DFT results

| formula | case | method | mean BEC of Y [e] | mean BEC of Zr [e] | mean BEC of O [e] |
|---|---|---|---|---|---|
| tetragonal (P42/nmc) ZrO2 with Y on 6.25% of the cation sites and compensating vacancies on 1.56% of the O sites, with the dopants filling adjacent cation planes in turn, normal to the polar phase's b axis | stress-free, Zr30Y2O63 cell | r2SCAN+rVV10 | 4.01 | 5.42 | -2.71 |